Calculated properties

[r2SCAN+rVV10] tetragonal MoO₇Zr₂ [P4/mbm]: formation energy from the elements = -2.9 eV/atom
[r2SCAN+rVV10] tetragonal Al₂GeSb₂ [P4̄2m]: formation energy from the elements = -0.2 eV/atom
[DFT-r2SCAN] ZnInSnSb3 [P3m1]: formation energy from the elements = -0.1 eV/atom
[r2SCAN+U] MnFeF5 [C2/c]: formation energy from the elements = -2.8 eV/atom
[DFT-r2SCAN] orthorhombic B₅CoMn₃Ni [Cmcm]: formation energy from the elements = -0.3 eV/atom
[DFT-r2SCAN] rhombohedral B₈Cr₃V [R3̄m]: formation energy from the elements = -0.4 eV/atom
[r2SCAN+U+rVV10] BiNi3O6 [Pc]: formation energy from the elements = -1.1 eV/atom
[DFT-HSE06] trigonal Al₃K₂La₄Nb₂O₁₈W [P3̄]: formation energy from the elements = -3.0 eV/atom
[DFT-r2SCAN] orthorhombic GaMoO₆Y [Pna2₁]: formation energy from the elements = -2.6 eV/atom
[DFT-r2SCAN] trigonal BaIr₂Ni₃O₁₂ [P3̄]: formation energy from the elements = -1.1 eV/atom
[DFT-r2SCAN] tetragonal LaO₂Zn [P4mm]: formation energy from the elements = -2.6 eV/atom
[r2SCAN+rVV10] orthorhombic O₅Sb₂Sn₂ [C222₁]: formation energy from the elements = -1.5 eV/atom
[r2SCAN+rVV10] SbNS2F6 [C2/m]: formation energy from the elements = -1.7 eV/atom
[DFT-r2SCAN] orthorhombic ordered Na₀.₅Li₁.₅HgO₂ [C222]: formation energy from the elements = -1.4 eV/atom
[DFT-r2SCAN] trigonal F₆Li₂Nb [P3̄1m]: formation energy from the elements = -3.3 eV/atom
[r2SCAN+U] triclinic Cu₁₁O₂₈WY₁₂ [P1]: formation energy from the elements = -2.7 eV/atom
[r2SCAN+rVV10] trigonal AsCrSe₄Zr₂ [P3m1]: formation energy from the elements = -1.3 eV/atom
[DFT-r2SCAN] orthorhombic GeO₅SiZn [Pnma]: formation energy from the elements = -2.2 eV/atom
[r2SCAN+rVV10] Cu3Si2Bi3 [P1]: formation energy from the elements = 0.0 eV/atom
[DFT-r2SCAN] monoclinic tellurium(VI) oxide [C2/c], spin polarisation off: formation energy from the elements = -0.7 eV/atom; vs experiment: TeO3 (R-3c): formation enthalpy -0.902 eV/atom (298 K)
[DFT-r2SCAN] orthorhombic N₅U₃ [Fdd2]: formation energy from the elements = -1.6 eV/atom
[r2SCAN+U] orthorhombic Ba₂CrFeO₅ [Pmc2₁]: formation energy from the elements = -2.5 eV/atom
[r2SCAN+rVV10] hexagonal FeN₆P₃ [P6̄2c]: formation energy from the elements = -0.3 eV/atom
[r2SCAN+rVV10] monoclinic S₅Sb₂Si [P2₁/c]: formation energy from the elements = -0.5 eV/atom